First-principles data

Task: estimate the DFT-PBEsol result for monoclinic Ti$_8$N$_3$O$_2$ (space group C2/m).
Answer: atomic volume 11.2 Å^3/atom

Task: estimate the DFT (r2SCAN) result for Ir replacing Pd (IrPd) in pyrite-type PdN$_2$ (1 out of 16).
Answer: theoretical occupied-unoccupied gap 0.000 eV

Task: estimate the DFT (LDA) result for the (111) surface of CrRh3 (space group Pm-3m) (4.3 Å film) (remark: doubtful).
Answer: magnetic moment per atom 0.37 μ_B/atom

Task: estimate the SCAN+rVV10 result for tetragonal Mn$_{10}$B$_4$GaGe (space group I422) (remark: doubtful: it includes the strain energy of another functional's geometry).
Answer: energy of mixing ΔE$_{mix}$ (reference states: Mn$_5$B$_2$Ga and Mn$_5$B$_2$Ge, both in space group I4/mcm) -0.960 meV atom⁻¹